Calculated properties

transition-state theory on optB88-vdW//r2SCAN+rVV10 gives the reaction O-H* + Ru(acac)3 → O-Ru(acac)2* + Hacac (Ru(acac)3 = tris(acetylacetonato)ruthenium) at a full inhibitor layer of acetic acid (bound by AcOH + OH* → C2H3O2* + H2O; 0.7 per nm²) on model SiOCH: methylated a-SiO₂, 2.8 Si-CH₃ nm⁻², 1.4 OH nm⁻² (at a gas pressure of 10 Pa, in a 1.45 nm² simulation cell) (remark: not checked against measurements; one patch of a glass that a learned potential made; the slab may have a lower form; with estimated vibrations) a log10 of the first-order rate constant for desorption of the gaseous product in s⁻¹ at 250 °C of 6.1.
r2SCAN+rVV10 gives the reaction C8H18O3P* + H2 → OctPO3H2 + H* at a full inhibitor layer of octylphosphonic acid (bound by OctPO3H2 → PC8H18O3* + ½ H2; 5.4 per nm²) on clean W(110) (A = 1.48 nm² per cell) (remark: this method missed its lab check on layers' densities and losses) an ETS − EIS, with the adsorbed state as initial state (IS) of 1.14 eV, an energy of the transition state with respect to the separated reactants of 0.89 eV, a reaction energy to the adsorbed products, relative to the separated reactants of 0.87 eV, an overall reaction energy, separated reactants to separated products of 2.89 eV and an E_des of the gaseous product of 2.02 eV.
r2SCAN+rVV10 predicts that the reaction RuO4 → RuO3* + O* at a full inhibitor layer of octylphosphonic acid (bound by OctPO3H2 → PC8H18O3* + ½ H2; 5.4 per nm²) on bare Cu(111) (1.48 nm² cell) (remark: not checked against measurements; a higher saddle may lie on the way; the inhibitors move aside, over an unknown barrier) has an energy of the transition state with respect to the separated reactants of 0.74 eV, an ETS − EIS, with the adsorbed state as initial state (IS) of 1.24 eV and an increase in TS energy caused by the inhibitor, relative to the uninhibited surface, each at its best site of 3.55 eV.
transition-state theory on r2SCAN+rVV10 gives AlCl3 adsorbed on a full inhibitor layer of aniline (bound by aniline → C6H6N* + ½ H2; 2.6 per nm²) on clean Mo(110) (A = 1.54 nm² per cell) (remark: not checked against measurements; with estimated vibrations) an Arrhenius activation energy of molecular desorption at 250 °C of 1.78 eV, a log10 A (s⁻¹), molecular desorption, 250 °C of 16.9, a log10 of the molecular desorption rate constant in s⁻¹ at 150 °C of -4.4, a log10 of the molecular desorption rate constant in s⁻¹ at 250 °C of -0.3 and a log10 of the molecular desorption rate constant in s⁻¹ at 350 °C of 2.5.